Calculated properties

r2SCAN+rVV10 predicts that the reaction SiH3Cl(g) → SiH2Cl* + H* (dissociative adsorption) at the two atoms of the upper terrace's last dimer (bare Si and bare Si) on adsorbate-free Si(001)-2×1 with SB steps in the rebonded configuration (4.73 nm² cell) (remark: the steps were kept buckled, though a level form with spins is lower in some methods) has a d(Si-Si) of the new bond, product of 2.33 Å and a d_H-Si (new bond, final state) of 1.49 Å.

r2SCAN+rVV10 gives the reaction SiHCl3(g) → SiHCl2* + Cl* (dissociative adsorption) at the two atoms of one dimer (bare Si and bare Si) on H-passivated Si(001)-2×1, except at the reaction site, with a single subsurface C atom just below that site (2.36 nm² cell) a d(Si-Si) of the new bond, product of 2.33 Å and a d_Cl-Si (new bond, final state) of 2.08 Å.